DFT results

Calculations on an interstitial Nb atom in diamond cubic silicon (Fd-3m, no. 227) (charge +2, spin 3/2, about Td symmetry, nucleus: Si with 4 Si at 2.35 to 2.36 Å, 4.54 Å from the atom with the most spin, mean of 12 alike) with PBEsol on HSE06 geometries (remark: sensitive to the k-mesh) yield a Voronoi atomic spin population ρ of 0.012 electrons.
With HSE06, we obtain for an Y dopant on a Hf site in m-hafnia (charge +1, spin 1, about C1 symmetry, nucleus: Hf with 7 O at 2.04 to 2.18 Å, 3.82 Å from the atom with the most spin) (remark: a lower, rearranged state exists) a Voronoi atomic spin population ρ of -0.026 electrons, a PAW-sphere s spin population of the atom of -0.001 electrons, a PAW-sphere p spin population of the atom of -0.001 electrons and a d-orbital spin population in the atom's PAW sphere of -0.027 electrons.
Calculations on a pair made of a N dopant on an O site and a N dopant on an O site in alpha-quartz silicon dioxide (P3221, no. 154) (charge -1, spin 1/2, about C1 symmetry, nucleus: Si with 3 O at 1.63 Å and 1 N at 1.67 Å, 1.67 Å from the atom with the most spin) with PBEsol on HSE06 geometries (remark: HSE06, which gave the structure, may spread the hole too far) yield a Voronoi atomic spin population ρ of 0.017 electrons.
Calculations on a phosphorus–gallium divacancy in cubic gallium(III) phosphide (charge -1, spin 1/2, about Cs symmetry, nucleus: Ga with 4 P at 2.36 to 2.38 Å, 3.71 Å from the atom with the most spin, mean of 2 alike) with PBEsol on HSE06 geometries (remark: this charge is never the stable one) yield a Voronoi atomic spin population ρ of 0.008 electrons.